Formula, Space group, Theory, Formation energy from the elements [eV atom⁻¹]
ZnSi2As2, I4_1/amd, r²SCAN+rVV10, -0.17
Tl2Pb3O4, C2/c, r²SCAN, -1.02
LiAgB2S4, I-4, r²SCAN, -0.62
ZnAl2GeN4, I-42m, HSE06, -0.87
ordered Mg0.25Cd0.75Se, P-43m, r²SCAN, -0.94
Ti2SeS3, P-3m1, r²SCAN, -1.45
(NO)(BF4) (nitrosonium tetrafluoroborate), Pnma, HSE06+D3, -1.99
K3OsN3, P63/m, r²SCAN, -0.28